Calculated properties

compound  space group  experiment  method  result
xenotime-type scandium arsenate  -  -  r²SCAN+rVV10  density ρ 4.45 g/cc; signed distance to the hull of all other phases (positive above) -113 meV atom⁻¹; cohesive energy Ec 5.64 eV per atom
monoclinic Al4 O8 Si1  C2/m, no. 12  Al4 O8 Si1 (mullite, Pbam): bulk modulus = 166.5 GPa (single crystal, 298 K, derived from single-crystal elastic constants, resonant ultrasound spectroscopy)  DFT-r2SCAN  incompressibility 204 GPa
orthorhombic Bi1 Hf1  Cmcm, no. 63  -  vdW-DF3-opt2  E_f -0.21 eV per atom
MgHf3O  Cmcm  -  Ziman's formula (on r²SCAN's electron-phonon coupling, with PBEsol's spin-orbit correction)  phonon-limited TCR at room temperature 0.371 % per K
spinel cadmium cobaltite  -  -  DFT-r2SCAN  largest eigenvalue of κ_lat (r2SCAN, phonon BTE, T = 300 K) 20.42 W/(m·K)
monoclinic La2 Pt1 Si2  C2/m, no. 12  -  DFT-r2SCAN  elastic shear modulus 35 GPa; modulus of elasticity 92 GPa
hexagonal B1 Ni4 Y1  P6/mmm, no. 191  -  DFT-r2SCAN  density ρ 7.62 g/cc; signed distance to the hull of all other phases (positive above) -22 meV atom⁻¹; cohesive energy Ec 5.28 eV per atom; density of states at the Fermi energy 0.38 per eV per atom
triclinic As2 Cu1 Mg4 O10  P-1, no. 2  -  r²SCAN+U  site magnetic moment (max.) 0.70 μ_B; saturation magnetization 0.00 T; energy by which FM order is favored over the best competing order -2 meV per magnetic atom